We ran HSE06 (relaxed in HSE06) on Cl occupying the oxygen site in amorphous 2:1:2 In-Ga-Zn oxide (remark: a learned potential made the glass; not checked against measurements; some of the neutral vacancies are shallow in r2SCAN, and may ionise in a larger cell) and found that its standard deviation over sites of the Fermi level, counted upwards from the conduction band minimum, at which the ion takes two electrons and parts into a neutral O vacancy and a distant ion (charge +1) is 0.28 eV.
We ran HSE06 (relaxed in HSE06) on fluorine substituting for oxygen in amorphous indium zinc oxide with In:Zn = 1:2 (remark: a learned potential made the glass; not checked against measurements; some of the neutral vacancies are shallow in r2SCAN, and may ionise in a larger cell) and found that its standard deviation over sites of the Fermi level, counted upwards from the conduction band minimum, at which the ion takes two electrons and parts into a neutral O vacancy and a distant ion (charge +1) is 0.24 eV.
When chlorine substituting for oxygen in amorphous indium gallium oxide with In:Ga = 2:1 is calculated with HISS (remark: a learned potential made the glass; not checked against measurements; only 4 of 8 sites gave a value; the sites that gave a value needn't be typical; some of the neutral vacancies are shallow in r2SCAN, and may ionise in a larger cell), the standard deviation over sites of the Fermi level, counted upwards from the conduction band minimum, at which the ion takes two electrons and parts into a neutral O vacancy and a distant ion (charge +1) is 0.38 eV.
When F on O's site in amorphous In-Ga-Zn oxide (In:Ga:Zn = 1:3:2) is calculated with HSE06 (relaxed in HSE06) (remark: a learned potential made the glass; not checked against measurements), the standard deviation over sites of the Fermi level, counted upwards from the conduction band minimum, at which the ion takes two electrons and parts into a neutral O vacancy and a distant ion (charge +1) is 0.20 eV.